When an O vacancy in amorphous InGaZnO4 of low density (4.75 g/cm³) is calculated with HSE06 (relaxed in HSE06) + transition-state theory with r²SCAN prefactors (remark: a learned potential made the glass; not checked against measurements), the standard deviation over samples of the activation energy of the defect's diffusivity (charge +2, 100 to 400 °C) is 0.16 eV.

We ran r²SCAN + transition-state theory on interstitial hydrogen in amorphous Ga2O3 (remark: a learned potential made the glass; the activation energy is too high, to judge by measurements) and found that its standard deviation over samples of the activation energy of the defect's diffusivity (charge +1, 100 to 400 °C) is 0.20 eV.